Calculated properties

Calculations on neutral V(W) in orthorhombic W₂Mo₂Ir₃Pt in Pmm2, orthorhombic (vs. pure elements, 32 atoms/cell) with r2SCAN yield a formation energy of 3.26 eV.
Calculations on neutral Mn(Cu) in tetragonal Mn₃CuAl₄ in P4/mmm, tetragonal (vs. pure elements, 32 atoms/cell) with PET-OMat-S (machine-learned potential) yield a formation energy of 0.05 eV.
With r2SCAN+D4, we obtain for neutral V(Cs) in double perovskite Cs₂NaSbCl₆ in Fm3̄m, cubic (vs. pure elements, 30 atoms/cell) (remark: doubtful: it includes the strain energy of another functional's geometry) a formation energy of 5.05 eV.
Calculations on neutral Hf(Nb) in rhombohedral TiHf₂NbC₄ in R3m, rhombohedral (vs. pure elements, 32 atoms/cell) with PBEsol yield a formation energy of -0.62 eV.
Calculations on neutral V(Bi) (site 1 of 2) in tetragonal Ca₈AuBi₅ in I4̄, tetragonal (vs. pure elements, 28 atoms/cell) with PBEsol (remark: doubtful) yield a formation energy of 2.55 eV.
Calculations on neutral Liᵢ in rhombohedral BaLaNO in R3m, rhombohedral (vs. pure elements, 28 atoms/cell) with PBEsol yield a formation energy of 0.82 eV.
Calculations on neutral Oᵢ in monoclinic InGa₂P₃ in P2, monoclinic (vs. pure elements, 24 atoms/cell) with LDA (remark: doubtful: it includes the strain energy of another functional's geometry) yield a formation energy of -1.81 eV.
With PET-OMat-S (machine-learned potential), we obtain for neutral v(Se) (next to 1 Ga and 3 V) in rhombohedral V₃FeGaSe₈ in R3m, rhombohedral (vs. pure elements, 26 atoms/cell) a formation energy of 2.30 eV.
Calculations on neutral Oᵢ in tetragonal Co₃Pd in P4/mmm, tetragonal (Co-rich case, periodic cell with 32 atoms) with r2SCAN yield a formation energy of 1.75 eV.
Calculations on a neutral Nb-on-Ge antisite (next to 3 Nb and 6 Pd) in NbPdGe in P-62m (27-atom cell, from the pure elements) with LDA (remark: doubtful: it includes the strain energy of another functional's geometry) yield a formation energy of 2.24 eV.
With WC, we obtain for neutral V(Ga) (next to 4 Fe and 6 Ga) in monoclinic ZrFe₅Ga₇ in C2, monoclinic (vs. pure elements, 26 atoms/cell) (remark: doubtful: it includes the strain energy of another functional's geometry) a formation energy of 1.47 eV.
Calculations on neutral V(Ir) (site 2 of 2) in tetragonal Ir₃Pt in I4/mmm, tetragonal (Pt-rich case, periodic cell with 32 atoms) with rev-vdW-DF2 (remark: doubtful: it includes the strain energy of another functional's geometry) yield a formation energy of 1.38 eV.
With HSE06, we obtain for neutral V(Yb) in MgCu2-type YbPt₂ (Yb-rich case, periodic cell with 24 atoms) (remark: doubtful: it includes the strain energy of another functional's geometry) a formation energy of 2.46 eV.
With HSE06, we obtain for a neutral Mg-on-Rh antisite in CaMg4Rh in Pmma (24-atom cell, from the pure elements) (remark: doubtful: it includes the strain energy of another functional's geometry) a formation energy of 2.47 eV.
Calculations on neutral Sb(Au) in cubic SrAu₄Sb in F4̄3m, cubic (vs. pure elements, 24 atoms/cell) with MACE-MPA-0 (machine-learned potential) yield a formation energy of 0.52 eV.
Calculations on neutral As(Sc) (next to 2 As, 1 S and 3 Te) in rhombohedral Sc₈As₃Te₄S in R3̄m, rhombohedral (vs. pure elements, 32 atoms/cell) with HSE06 (remark: doubtful: it includes the strain energy of another functional's geometry) yield a formation energy of 3.15 eV.
Calculations on neutral Hᵢ in rhombohedral SnSSe in R3m, rhombohedral (vs. pure elements, 24 atoms/cell) with PBEsol yield a formation energy of 0.19 eV.
With HSE06, we obtain for neutral V(La) in cubic La₃TlC in Pm3̄m, cubic (vs. pure elements, 35 atoms/cell) (remark: doubtful: it includes the strain energy of another functional's geometry) a formation energy of 2.42 eV.
Calculations on neutral V(P) in tetragonal CaMgP in I4/mmm, tetragonal (vs. pure elements, 30 atoms/cell) with PET-OMAD-S (machine-learned potential) yield a formation energy of 3.27 eV.
With r2SCAN+SOC, we obtain for a neutral H interstitial in HfPdSn in P63mc (36-atom cell, from the pure elements) (remark: doubtful: it includes the strain energy of another functional's geometry) a formation energy of 0.81 eV.
Calculations on neutral Nᵢ in cubic AgIn₂ in Fm3̄m, cubic (In-rich case, periodic cell with 24 atoms) with optB88-vdW (remark: doubtful) yield a formation energy of 1.71 eV.
With LDA, we obtain for neutral Ni(Ti) in rhombohedral Ti₂Ni₃Cu₃ in R32, rhombohedral (vs. pure elements, 32 atoms/cell) (remark: doubtful: it includes the strain energy of another functional's geometry) a formation energy of 2.27 eV.
Calculations on neutral Mo(V) (site 1 of 2) in orthorhombic V₂TiMoS₈ in Pmm2, orthorhombic (vs. pure elements, 24 atoms/cell) with SevenNet-l3i5 (machine-learned potential) (remark: doubtful: it includes the strain energy of another functional's geometry) yield a formation energy of 0.08 eV.
Calculations on neutral Alᵢ in monoclinic BaMg₇Al₅ in Cm, monoclinic (vs. pure elements, 26 atoms/cell) with rSCAN (remark: doubtful: it includes the strain energy of another functional's geometry) yield a formation energy of 1.28 eV.
With LDA, we obtain for neutral Fe(Al) (site 2 of 2) in rhombohedral LaFeAl₂O₆ in R3, rhombohedral (vs. pure elements, 40 atoms/cell) (remark: not the ground state; doubtful: it includes the strain energy of another functional's geometry) a formation energy of 4.90 eV.
With HSE06, we obtain for a neutral Fe vacancy (site 1 of 3) in Sr4Fe3IrSi4 in P-4m2 (24-atom cell, from the pure elements) (remark: doubtful: it includes the strain energy of another functional's geometry) a formation energy of 0.27 eV.
With MACE-MPA-0 (machine-learned potential), we obtain for neutral V(Ta) (next to 2 As and 4 P) in orthorhombic Ta₂Nb₄As₃P₃ in Imm2, orthorhombic (vs. pure elements, 48 atoms/cell) a formation energy of 2.23 eV.
Calculations on neutral V(Al) in orthorhombic Na₃AlAs₂ in Ibam, orthorhombic (vs. pure elements, 48 atoms/cell) with LDA (remark: doubtful: it includes the strain energy of another functional's geometry) yield a formation energy of 3.74 eV.
With PBEsol, we obtain for a neutral Mn-on-Y antisite (site 4 of 4) in Y4MnGe8 in Pmm2 (26-atom cell, from the pure elements) a formation energy of 3.88 eV.
Calculations on neutral Cd(Zn) in cubic ordered Zn₀.₂₅Cd₀.₇₅Se in P4̄3m, cubic (vs. pure elements, 32 atoms/cell) with r2SCAN yield a formation energy of 0.16 eV.
With r2SCAN, we obtain for a neutral Pd vacancy in Pt2PdGe in Fmmm (32-atom cell, from the pure elements) a formation energy of 0.97 eV.
With r2SCAN, we obtain for a neutral Ru-on-Nb antisite in Y3NbRu4 in P4/mmm (32-atom cell, from the pure elements) a formation energy of 2.67 eV.